Calculated properties

Q: What does r2SCAN meta-GGA give for Y4IrIn3 [P4/mmm]?
A: The reflectance (450 nm) is 52 %, the reflectance (550 nm) is 50 %, the reflectance (633 nm) is 49 % and the reflectance (650 nm) is 50 %.

Task: estimate the r2SCAN meta-GGA result for FrAm(SO4)2 [P-1].
Answer: hole mass (at 4° from b) 4.7 m_e and hole mass (at 4° from the normal to the bc plane) 11 m_e

Task: estimate the r2SCAN meta-GGA result for Ba2YPuO6 [C2/m].
Answer: theoretical band gap 1.3 eV

Q: What does r2SCAN meta-GGA give for ScRuRhGa [F-43m]?
A: The electrons per atom (filled shells, Ga 4s) is 1.1, the band centre from the Fermi level (filled shells, Ga 4s) is -6.88 eV, the electrons per atom (filled shells, Ga 4p) is 2.2 and the band centre from the Fermi level (filled shells, Ga 4p) is -3.15 eV.

Task: estimate the r2SCAN meta-GGA result for Mn6Ga2CN [Fm-3m].
Answer: energy of formation -0.3 eV/atom

Q: What does r2SCAN meta-GGA give for Ca2GaIrO6 [C2/m]?
A: The distance to the next valence band of its spin is 0.15 eV.

Q: What does r2SCAN meta-GGA give for CuZnAl2 [R-3m]?
A: The mean Bader charge (Cu) is -1.34 e, the mean Bader charge (Zn) is -0.63 e and the mean Bader charge (Al) is 0.99 e.

Task: estimate the r2SCAN meta-GGA result for LiPrHf2N4 [Cmcm].
Answer: electron density of states mass 0.42 m_e, effective density of conduction states at 300 K 6.8e+18 per cm³, distance to the next conduction band 0.89 eV, hole mass 1.1 m_e, hole density of states mass 1.8 m_e and effective density of valence states at 300 K 6e+19 per cm³

Q: What does r2SCAN+U give for Na2CaVO(PO4)2 [Pnma]?
A: The other spins edge below the valence band top is 1.09 eV and the other spins edge above the conduction band bottom is 0.77 eV.

Task: estimate the HSE06 hybrid DFT result for ZrP2O7 [Pnnm].
Answer: theoretical least direct gap 6.07 eV and theoretical band gap with spin-orbit coupling 6.07 eV

Task: estimate the r2SCAN + spin-orbit coupling result for YCuO3 [Pnma].
Answer: valence spin splitting 0.00 meV, valence spin splitting coefficient α 0.00 eV Å, conduction spin splitting 0.00 meV and conduction spin splitting coefficient α 0.00 eV Å

Task: estimate the r2SCAN+rVV10 result for SrSbAs [Cmm2].
Answer: plasma frequency 3.31 eV, rms Fermi velocity 6.35 ×10⁵ m/s, resistivity times mean free path 31.3 ×10⁻¹⁶ Ω m², lowest plasma frequency 1.25 eV, highest plasma frequency 4.77 eV and resistivity times mean free path along best axis 17.2 ×10⁻¹⁶ Ω m²

Q: What does r2SCAN+rVV10 give for C26H8F2N4S4 [P-1]?
A: The mean electron mass is 1.60 m_e.

Task: estimate the r2SCAN meta-GGA result for ZrNbMn [Imma] (remark: metallic, and in good metals electrons carry most of the heat).
Answer: bulk over shear modulus 2.00, longitudinal sound speed 5.15 km/s, transverse sound speed 2.82 km/s, mean sound speed 3.15 km/s, Debye temperature 356 K and minimum lattice thermal conductivity 0.87 W/(m K)

Task: estimate the r2SCAN shifted to the HSE06 gap result for CaAl2SiO6 [P21/c].
Answer: refractive index at 589 nm (at 50° from c) 1.69, refractive index at 589 nm (along b) 1.70 and refractive index at 589 nm (at 35° from a) 1.72
Experiment gives CaAl2SiO6 (clinopyroxene, C2/c) a refractive index of 1.71 (at 589 nm, least principal value).

Task: estimate the r2SCAN meta-GGA result for the 99Ru Mössbauer spectrum of Y5Ru4Cu [P4/mmm].
Answer: mean isomer shift against Ru metal -0.17 mm/s

Q: What does r2SCAN+U shifted to the HSE06 gap give for ZnInVF6 [C2]?
A: The refractive index at long wavelengths is 1.61, the electronic permittivity is 2.60, the refractive index at 589 nm is 1.64, the birefringence at long wavelengths is 0.031, the birefringence at 589 nm is 0.040 and the Abbe number is 26.

Q: What does r2SCAN+U give for MnSO4 [Cmcm]?
A: The nearest neighbours (S–O) is 1.46 Å and the nearest neighbours (Mn–O) is 2.11 Å.

Q: What does r2SCAN meta-GGA give for LaY2Ni2 [C2/c]?
A: The field gradient Vzz (La) is -5.05 ×10²¹ V/m², the field gradient's asymmetry (La) is 0.31, the quadrupole coupling size (La) is 25.2 MHz, the highest NQR line (La) is 5.34 MHz, the field gradient Vzz (Y) is -4.53 ×10²¹ V/m² and the field gradient's asymmetry (Y) is 0.48.

Q: What does r2SCAN+U give for YMnF5 [C2/c]?
A: The electron mass (along b) is 0.62 m_e, the electron mass (along c) is 0.63 m_e and the electron mass (normal to the bc plane) is 0.70 m_e.

Q: What does r2SCAN meta-GGA give for SrCaYBiO6 [P-4n2]?
A: The mean electron mass is 0.57 m_e.

Task: estimate the r2SCAN meta-GGA result for LaCuGaAl [R3m].
Answer: nearest neighbours (Cu–Al) 2.49 Å, nearest neighbours (Cu–Ga) 2.51 Å and nearest neighbours (La–Ga) 3.19 Å

Q: What does r2SCAN meta-GGA give for Sc4RhAl12 [Im-3m]?
A: The bulk modulus is 99 GPa.

Task: estimate the r2SCAN+rVV10 result for C4H6CdO2S4 [C2/c].
Answer: gap slope with pressure -56.1 meV/GPa, theoretical gap slope with log volume 0.94 eV, theoretical least direct gap slope with log volume 0.91 eV and hydrostatic bulk modulus 16.9 GPa